DFT results

ThCr2Si2-type LaCo2Si2 (I4/mmm) | OFR2 | density of states within about 0.4 eV of the Fermi level 0.759 states/eV per atom
PtNi2Cu3(010) surface (Cm, monoclinic), 6.5 Å film | vdW-DF-C09 (remark: doubtful: it includes the strain energy of another functional's geometry) | surface energy 2.7 J/m²
La3Cu4Al4 (I-42m, tetragonal), cobalt substitutional on copper, 1 in 12 | r2SCAN | lattice constant a 7.684 Å | lattice constant c 7.689 Å | mean distance from the doped site to its 4 nearest neighbours 2.478 Å | change in volume per atom -0.440 %
La2AlSi(010) surface (Pmc2_1, orthorhombic), 6.1 Å film | r2SCAN | calculated band gap 0.0 eV
Zn2Al7(10-10) surface (P-31m, trigonal), 12.7 Å film | PBEsol | calculated band gap 0.0 eV
Y7CoI12 (R-3, rhombohedral), neutral missing iodine atom (site 1 of 2), 40-atom cell | BLYP | net spin moment of the cell 1 μB | largest spin moment on one atom 0.331 μB
La2Rh3Zn (R-3m, rhombohedral), neutral hydrogen interstitial, 24-atom cell | BEEF-vdW | density of states within about 0.4 eV of the Fermi level 0.452 states/eV per atom
MgGa12 (Im-3, cubic), neutral missing magnesium atom, 52-atom cell, Mg-rich | MACE-MPA-0 (machine-learned potential) (remark: doubtful: the cell's symmetry or starting geometry may have kept it from a lower structure) | formation energy 0.4 eV
Ba3MgLa3Se8 (R-3m), neutral Se vacancy (6-fold site), 30-atom cell | r2SCAN | density of states within about 0.4 eV of the Fermi level 0.314 states/eV per atom
InP(001) surface (P4_2/mnm, tetragonal), 6.2 Å film | vdW-DF3-opt2 (remark: doubtful: it includes the strain energy of another functional's geometry) | surface energy 0.8 J/m²; vs lab value: InP (F-43m): surface energy = 0.86 J/m² (single crystal, (110) face, indentation bend fracture)
ScNbCo2Sb2(110) surface (Pmn2_1, orthorhombic), 11.3 Å film | r²SCAN+rVV10 | electron affinity 3.8 eV
full-Heusler FeCo2Ge | r²SCAN+rVV10 | density of states within about 0.4 eV of the Fermi level 0.250 states/eV per atom | spin polarisation near the Fermi level 18.53 % | largest spin moment on one atom 3.139 μB